Computed values

When an In atom (with a share of the trapped electrons; neighbours O at 2.10, 2.16, 2.25 and 2.26 Å; nearest metal Ga at 2.63 Å; 1.86 Å from the defect) at an O vacancy (charge 0; the missing O was bonded to 2 In and 1 Ga; nearest metals Ga at 1.7 Å, In at 1.9 Å, In at 2.7 Å, In at 3.5 Å and In at 3.6 Å) in amorphous InGaZnO4 is calculated with r2SCAN meta-GGA (remark: not checked against measurements; a learned potential made the glass; with the core hole its sign may differ), the initial-state In 1s core-level shift (CLS) from the mean In binding energy in the defect-free film is -0.09 eV and the initial-state In 1s core-level binding energy shift relative to the same atom in the defect-free structure is 0.14 eV.